DFT results

The (100) surface of Ti$_3$CN$_2$ in #12 (t$_{film}$ = 13.5 Å) was studied in r²SCAN, where its mean nearest-neighbor separation equals 2.064 Å, its distance between the top and bottom atomic planes of the slab equals 12.11 Å and its closest atom–atom distance equals 1.980 Å.

The (110) surface of Mo$_6$C$_5$ in #12 (t$_{film}$ = 8.8 Å) was studied in r²SCAN, where its mean nearest-neighbor separation equals 2.003 Å, its distance between the top and bottom atomic planes of the slab equals 7.449 Å and its closest atom–atom distance equals 1.937 Å.

Within r²SCAN, the (110) surface of chalcopyrite GaCuTe$_2$ (t$_{film}$ = 8.5 Å) is found to have a mean nearest-neighbor separation of 2.549 Å, a distance between the top and bottom atomic planes of the slab of 7.022 Å and a closest atom–atom distance of 2.493 Å.

Within GGA-PBE, a freestanding sheet of GaIn$_2$S$_3$ is found to have a mean nearest-neighbor separation of 2.418 Å, a vertical distance between the top and bottom atoms of 5.010 Å, an a-axis lattice constant of 6.612 Å, an avg. distance from In to its 4 NNs of 2.602 Å and an avg. distance from Ga to its 4 NNs of 2.429 Å.

Within GGA-PBE, the (11-20) surface of MgBeO$_2$ in #156 (t$_{film}$ = 4.5 Å) is found to have a mean nearest-neighbor separation of 1.666 Å, a distance between the top and bottom atomic planes of the slab of 3.224 Å and a closest atom–atom distance of 1.534 Å.

Within GGA-PBE, a (101) thin film of NiRu (≈8-Å-thick layer, film plane {111} in the underlying cubic frame, outermost Ni exchanged for Ag) is found to have a mean nearest-neighbor separation of 2.553 Å, a vertical distance between the top and bottom atoms of 8.267 Å and a nearest-neighbour distance from a substitution site to the rest of the slab of 2.893 Å.

The (0001) surface of Y$_2$O$_3$ in #167 (t$_{film}$ = 10.0 Å) was studied in GGA-PBEsol, where its mean nearest-neighbor separation equals 2.157 Å, its distance between the top and bottom atomic planes of the slab equals 8.561 Å and its closest atom–atom distance equals 2.055 Å.

The (11-20) surface of ZnGaInO$_4$ in #160 (t$_{film}$ = 4.9 Å) was studied in r²SCAN, where its mean nearest-neighbor separation equals 1.931 Å, its distance between the top and bottom atomic planes of the slab equals 3.523 Å and its closest atom–atom distance equals 1.835 Å.

Within GGA-PBEsol, the (110) surface of BaZnF4 in Cmc21 (8.0 Å film) is found to have a mean nearest-neighbor separation of 2.075 Å, a distance between the top and bottom atomic planes of the slab of 7.167 Å and a closest atom–atom distance of 1.950 Å.

Within GGA-PBE, the (11-20) surface of PdNi in P-6m2 (6.8 Å film) is found to have a mean nearest-neighbor separation of 2.466 Å, a distance between the top and bottom atomic planes of the slab of 5.518 Å and a closest atom–atom distance of 2.355 Å.

A freestanding sheet of Bi$_2$Sb$_4$Se$_6$Te$_3$ in #12 (1 ML) was studied in PBE+D3(BJ), where its mean nearest-neighbor separation equals 2.868 Å, its vertical distance between the top and bottom atoms equals 7.291 Å, its a-axis lattice constant equals 4.117 Å and its lattice parameter b equals 21.43 Å.

A freestanding sheet of ZnSn$_3$O$_4$ in #25 (1 ML) was studied in PBE+D3(BJ), where its mean nearest-neighbor separation equals 2.106 Å, its vertical distance between the top and bottom atoms equals 2.405 Å, its a-axis lattice constant equals 4.057 Å and its lattice parameter b equals 7.330 Å.

Within GGA-PBE, a (100) thin film of ZrO$_2$ (≈9 Å thick, Zr → Sn substitution at the outermost Zr sites) is found to have a mean nearest-neighbor separation of 2.090 Å, a vertical distance between the top and bottom atoms of 7.486 Å and a nearest-neighbour distance from a substitution site to the rest of the slab of 2.049 Å.

Within GGA-PBE, the (10-10) surface of PbCa$_2$F$_6$ in #164 (t$_{film}$ = 13.9 Å) is found to have a mean nearest-neighbor separation of 2.327 Å, a distance between the top and bottom atomic planes of the slab of 13.02 Å and a closest atom–atom distance of 2.122 Å.

Within GGA-PBEsol, the (010) surface of ZrHfO$_4$ in #11 (t$_{film}$ = 5.4 Å) is found to have a mean nearest-neighbor separation of 2.066 Å, a distance between the top and bottom atomic planes of the slab of 4.615 Å and a closest atom–atom distance of 2.013 Å.

The (100) surface of W$_2$VTiN$_2$ in #44 (t$_{film}$ = 4.2 Å) was studied in GGA-PBE, where its mean nearest-neighbor separation equals 2.088 Å, its distance between the top and bottom atomic planes of the slab equals 2.806 Å and its closest atom–atom distance equals 2.057 Å.